{"formula": "L12 FePd3", "case": "Y on the Pd site, 1 in 24", "xc": "r2SCAN+rVV10", "remark": "doubtful: it includes the strain energy of another functional's geometry", "substitution energy [eV]": -0.91}
{"formula": "LiBa3Ta2O9", "sg": "P-3m1", "case": "Nb substituting for Ta, 1 in 6", "xc": "MACE-MPA-0 (machine-learned potential)", "substitution energy [eV]": 1.05}
{"formula": "MoMnFeAl", "sg": "P4mm", "case": "V substituting for Mn, 1 in 8", "xc": "HSE", "substitution energy [eV]": -1.16}
{"formula": "Pd2AsTe", "sg": "#14", "case": "Sb on the As site, 1 in 8", "xc": "GGA-PBEsol", "substitution energy [eV]": -0.12}
{"formula": "Ca5Pb3", "sg": "P63/mcm", "case": "Ag substituting for Pb, 1 in 12", "xc": "BEEF-vdW", "remark": "doubtful: it includes the strain energy of another functional's geometry", "substitution energy [eV]": 0.43}
{"formula": "C15 TiCr2", "case": "Si on the Cr site, 1 in 16", "xc": "PET-OMat-S (machine-learned potential)", "substitution energy [eV]": -1.32}
{"formula": "MgTiPdIn", "sg": "#99", "case": "Ge on the In site, 1 in 8", "xc": "optPBE-vdW", "substitution energy [eV]": -0.19}
{"formula": "ordered Hg0.5Zn0.5Se", "sg": "#115", "case": "Cl on the Se site, 1 in 16", "xc": "N12", "remark": "doubtful: it includes the strain energy of another functional's geometry", "substitution energy [eV]": 0.10}
{"formula": "ThFe2Ge2", "sg": "I4/mmm", "case": "Bi substituting for Ge, 1 in 10", "xc": "PET-MAD-S 1.6 (machine-learned potential)", "substitution energy [eV]": 2.02}
{"formula": "Cu2ZnSiSe2Te2", "sg": "#5", "case": "Ge on the Si site, 1 in 4", "xc": "r2SCAN+SOC", "remark": "doubtful: it includes the strain energy of another functional's geometry", "substitution energy [eV]": 0.20}
{"formula": "CuHfP2", "sg": "#129", "case": "Ag on the Cu site, 1 in 8", "xc": "GGA-PBEsol", "substitution energy [eV]": 0.97}
{"formula": "CaPd2Ga3", "sg": "P6/mmm", "case": "Zn substituting for Ga, 1 in 18", "xc": "HSE", "remark": "doubtful: it includes the strain energy of another functional's geometry", "substitution energy [eV]": 0.18}
{"formula": "Lu3Pd4", "sg": "R-3", "case": "Au substituting for Pd (site 2 of 3), 1 in 16", "xc": "BEEF-vdW", "substitution energy [eV]": 0.35}
{"formula": "zircon-type ScVO4", "sg": "I41/amd", "case": "Ge substituting for O, 1 in 24", "xc": "GGA-PBEsol", "substitution energy [eV]": 7.08}
{"formula": "HgSbP", "sg": "P3m1", "case": "Ge substituting for Sb, 1 in 9", "xc": "r²SCAN", "remark": "doubtful: it relaxed to a cell whose proportions differ from the given one's by over 8%", "substitution energy [eV]": -0.06}
{"formula": "cubic Hf3N4", "case": "Sb on the Hf site, 1 in 12", "xc": "r2SCAN+rVV10", "remark": "doubtful: it includes the strain energy of another functional's geometry", "substitution energy [eV]": 7.76}